{"formula": "InGaSb₂", "sg": "Pmn2₁, no. 31", "xc": "r²SCAN+SOC", "mean atomic volume [Å³ per atom]": 31.9}
{"formula": "Ta₂Ni", "sg": "Fmmm, no. 69", "xc": "DFT-r2SCAN", "crystallographic density D_x [g/cc]": 15.12, "mean nearest-neighbor separation [Å]": 2.611, "cell length a [Å]": 3.630, "cell length b [Å]": 4.199, "cell parameter along the c axis [Å]": 12.12, "mean Ta-site bond distance (CN = 12) [Å]": 2.839}
{"formula": "SrRhSi₆", "sg": "P4/mmm, no. 123", "xc": "DFT-r2SCAN", "density of states within about 0.2 eV of the Fermi energy [states/eV per atom]": 0.160}
{"formula": "HfMoS₂Te₂", "sg": "P-6m2, no. 187", "xc": "DFT (LDA)", "remark": "without LO-TO splitting", "maximum zone-center phonon frequency (no LO-TO splitting) [cm-1]": 367}
{"formula": "Ti₃TaIn₂", "sg": "P4/mmm, no. 123", "xc": "SCAN+rVV10", "mean atomic volume [Å³ per atom]": 18.2}
{"formula": "Ni₈N", "sg": "Fm-3m, no. 225", "xc": "DFT-PBEsol", "magnetization M [μB per atom]": 0.25}
{"formula": "Mg₂CdZnTe₃Se", "sg": "Pmm2, no. 25", "xc": "vdW-DF3-opt1", "average electron effective mass [m_e]": 0.13}
{"formula": "In₂Al₃As₅", "sg": "I-4m2, no. 119", "case": "under an applied pressure of 1 GPa", "xc": "DFT-HSE06", "cell length a [Å]": 4.114, "cell parameter along the c axis [Å]": 29.11, "crystallographic density D_x [g/cc]": 4.619, "mean nearest-neighbor separation [Å]": 2.492}
{"formula": "Hf₂VAu", "sg": "P4/mmm, no. 123", "xc": "SevenNet-0 (machine-learned potential)", "mean atomic volume [Å³ per atom]": 18.8}
{"formula": "KAgCdSeS", "sg": "P-1, no. 2", "xc": "DFT-PBEsol", "compression modulus [GPa]": 20}
{"formula": "SrPbCl₄", "sg": "P4/mmm, no. 123", "xc": "DFT (LDA)", "ε_s": 14.1}
{"formula": "MgYIr₂In₂", "sg": "P-3m1, no. 164", "xc": "DFT-HSE06", "C33 [GPa]": 99.60, "C44 [GPa]": 33.96, "Poisson's ratio (Voigt–Reuss–Hill average)": 0.377, "longitudinal acoustic velocity (polycrystalline average) [km s⁻¹]": 3.716, "polycrystalline transverse sound velocity [km s⁻¹]": 1.652, "Debye temperature derived from elastic moduli [K]": 205.5}
{"formula": "BaMg₂SbBi", "sg": "P3m1, no. 156", "xc": "DFT-PBEsol", "hole effective mass (harmonic mean over directions) [m_e]": 0.182, "Hill shear modulus [GPa]": 24.15, "Hill-averaged Young's modulus [GPa]": 59.58, "C11 [GPa]": 70.47, "C12 [GPa]": 21.90}
{"formula": "CuC₂NH₂I", "sg": "P-1, no. 2", "xc": "DFT (LDA)", "remark": "doubtful: it includes the strain energy of another functional's geometry", "formation energy per atom [eV/atom]": -0.17}
{"formula": "TiNiCuAl", "sg": "F-43m, no. 216", "xc": "MACE-MPA-0 (machine-learned potential)", "remark": "without LO-TO splitting", "maximum zone-center phonon frequency (no LO-TO splitting) [cm-1]": 283}
{"formula": "MgCd₃S₄", "sg": "P3m1, no. 156", "case": "[0001] axis strained by +3%, remaining dimensions unchanged", "xc": "DFT-PBEsol", "remark": "doubtful", "one-third of the trace of the high-frequency dielectric tensor": 5.649, "long-wavelength index of refraction (isotropic average)": 2.377}
{"formula": "NaMg₂AlS₄", "sg": "I-42m, no. 121", "case": "biaxial ε_∥ = -1.2%, (100) plane", "xc": "DFT-PBEsol", "lowest zone-center optical phonon frequency (negative if imaginary) [cm-1]": 105.4, "one-third of the trace of the high-frequency dielectric tensor": 4.155, "long-wavelength index of refraction (isotropic average)": 2.038}
{"formula": "K₃Hf₂ZrTe₆", "sg": "Cm, no. 8", "xc": "DFT-HSE06", "theoretical E_g [eV]": 0.00}
{"formula": "GaAlB2N4", "sg": "Amm2", "case": "-2.25% biaxial strain in the (001) plane", "xc": "PET-OMat-S (machine-learned potential)", "energy difference ΔE with respect to the unstrained lattice [meV/atom]": 12.63, "average in-plane stress (tensile positive) [GPa]": -11.09}
{"formula": "CaCuIn2", "sg": "Cmcm", "case": "at 0.5 GPa", "xc": "DFT-r2SCAN", "lowest zone-center optical phonon frequency (negative if imaginary) [cm-1]": 70.04}
{"formula": "KAl₂NbO₆", "sg": "R3, no. 146", "xc": "DD-RSH-CAM", "theoretical smallest direct gap [eV]": 6.239}
{"formula": "SnZn₄Te₅", "sg": "Imm2, no. 44", "xc": "r²SCAN+SOC", "theoretical E_g [eV]": 1.07}
{"formula": "BaScGa", "sg": "P4/nmm, no. 129", "xc": "SevenNet-l3i5 (machine-learned potential)", "remark": "doubtful: it relaxed to a cell whose proportions differ from the given one's by over 8%", "formation energy per atom [eV/atom]": -0.43}
{"formula": "LaIrAl₆", "sg": "P4/mmm, no. 123", "xc": "DFT-PBEsol", "formation energy per atom [eV/atom]": -0.53}